First-principles data

CuPt-ordered In$_{2}$PAs [R3m], indium-site silicon (next to 3 As and 1 P), 1-in-14 replacement
functional: DFT (PBE)
remark: doubtful
substitution energy: 0.55 eV

trigonal MgZnSe$_{2}$ [P3m1], selenium-site iodine (site 2 of 6), 1-in-18 replacement
functional: DFT (PBE)
substitution energy: 1.98 eV

TaSe$_{2}$, tantalum-site vanadium in a sheet, 1-in-12 replacement
functional: DFT (PBEsol)
substitution energy: 0.26 eV

ZrSnSe$_{4}$, tin-site indium in a sheet, 1-in-6 replacement
functional: DFT (PBEsol)
substitution energy: 0.24 eV

monoclinic LaYNb$_{2}$O$_{8}$ [C2], niobium-site hafnium (site 2 of 2), 1-in-4 replacement
functional: DFT (PBEsol)
remark: doubtful
substitution energy: 0.59 eV

rhombohedral Mg$_{5}$Au [R32], gold-site copper, 1-in-4 replacement
functional: DFT (PBEsol)
substitution energy: 1.42 eV

rhombohedral Li$_{2}$CdZnF$_{6}$ [R3], lithium-site lead (3-fold site), 1-in-8 replacement
functional: DFT (PBEsol)
substitution energy: 4.55 eV

ZrMoS4 [P-6m2], Ti substituting for Zr, 1 in 4
functional: SevenNet-0 (machine-learned potential)
remark: doubtful: it includes the strain energy of another functional's geometry
substitution energy: 0.16 eV